Simulation summary

Crystal & Symmetry & Case & Functional & Remark & Result & experimental value \\
\hline
monoclinic ordered W0.25Mo0.75N & Cm & - & r2SCAN & - & density of states within about 0.4 eV of the Fermi energy 0.354 states/eV per atom & - \\
orthorhombic AlGaInAs3(010) surface & Imm2 & 10.3 Å thick film & SCAN & - & E_vac − E_VBM 5.17 eV & - \\
t-zirconia(100) surface & - & 5.4 Å thick film & PBE & doubtful: it includes the strain energy of another functional's geometry & E_surf 1.57 J/m^2 & ZrO2 (tetragonal, P42/nmc): mean surface energy = 0.9 J/m² (nanostructure, surface enthalpy, nanocrystalline samples, area from XRD crystallite size, oxide melt solution calorimetry) \\
Cs2Rb2Cl3Br & Pmm2 & neutral Cs vacancy (site 2 of 2), under +0.8% of biaxial strain in the (100) plane ({110} on the underlying tetragonal axes), 32-atom cell, from the pure elements & r2SCAN & doubtful: it includes the strain energy of another functional's geometry & formation enthalpy 4.99 eV & - \\
monoclinic Nb2TaC3 & P2/m & neutral missing tantalum atom, 24-atom supercell, referenced to the pure elements & PBEsol & - & formation enthalpy 5.16 eV & - \\
ZrMoN2 & P-6m2 & - & PET-OMAD-S (machine-learned potential) & - & elastic constant C44 130.1 GPa; Hill-averaged Poisson ratio 0.315 & - \\
trigonal ZnCdMgO3(11-20) surface & P3m1 & 6.7 Å thick film & PBE & - & E_vac − E_VBM 5.66 eV & - \\
rhombohedral CSi3(11-20) surface & R3m & 5.1 Å thick film & PBE & - & E_vac − EF 5.02 eV & - \\
tetragonal PbZnCu2S4 & I-4 & - & PBEsol & doubtful: the average over energy may be far from the value at the Fermi level itself, and can even change the other way & density of states within about 0.4 eV of the Fermi energy 0.345 states/eV per atom & - \\
rhombohedral Sb & R-3m & (0001) surface, 18.4 Å film & PET-OMAD-S (machine-learned potential) & - & E_surf 0.28 J/m^2 & - \\
monoclinic W2TeCrO12 & Pm & - & PBE & - & calculated density 5.590 g cm⁻³; average nearest-neighbor distance 1.806 Å; a 3.916 Å; cell length b 5.298 Å; lattice parameter c 10.58 Å; lattice parameter β (conventional cell) 90.10 degrees & - \\
hexagonal SnNaN(11-20) surface & P63mc & 6.6 Å thick film & HSE06 & - & calculated direct band gap 1.357 eV & - \\